{"compound": "YAl3N4", "space_group": "Cm", "system": "point defect K_Y, ordered phase of the alloy", "method": "HSE06", "remark": "this charge state isn't settled", "nearest-neighbor K-N distance (charge state 0) [Å]": 2.28, "K displacement from the ideal lattice site, charge state 0 [Å]": 0.26, "nearest-neighbor K-N distance (charge state -1) [Å]": 2.27, "K displacement from the ideal lattice site, charge state -1 [Å]": 0.21, "nearest-neighbor K-N distance (charge state -2) [Å]": 2.33, "K displacement from the ideal lattice site, charge state -2 [Å]": 0.09}